Calculated properties

Compound  Method  Remark  Result
Zr(0001) [P6₃/mmc]/SrZrO₃(100) [Pm3̄m] junction, fit 3  r2SCAN+rVV10  this method failed a lab check: work of separation  ideal work of separation 2.07 J m-2
Sr₃SnO(110) [Pm3̄m]/Cu₂SnTe₃(010) [Imm2] junction  r2SCAN+rVV10  -  ideal work of separation 1.27 J m-2; smallest cross-interface atomic separation 2.84 Å; contact potential -2.60 eV